| compound | space group | system | theory | remark | result |
|---|---|---|---|---|---|
| SrCuGe2Si | I4mm | - | SevenNet-0 (machine-learned potential) | - | formation enthalpy -0.3 eV atom⁻¹ |
| AgPt3 | Pmmm | - | PBEsol | - | D(E) averaged from about 0.2 eV below to about 0.2 eV above E_F 1.287 states/eV per atom; average electron speed at the Fermi level 3.084 10⁵ m/s; Drude ħω_p (rms average over x, y and z) 5.838 eV; ρ × λ (directional average) 6.588 10⁻¹⁶ Ω m² |
| C6H4ClNO2 | P1 | at 2 GPa | HSE06+D3(BJ) | without LO-TO splitting | maximum zone-center phonon frequency (no LO-TO splitting) 3264 cm⁻¹ |
| monoclinic Be1 Cl3 Cs1 | C2/m, no. 12 | - | r2SCAN | - | lattice parameter b 9.027 Å; c 5.639 Å; theoretical density 2.856 g/cm³; average nearest-neighbor distance ⟨d_NN⟩ 2.321 Å; lattice angle β of the conventional cell 90.21 °; mean Cl NN distance 2.018 Å |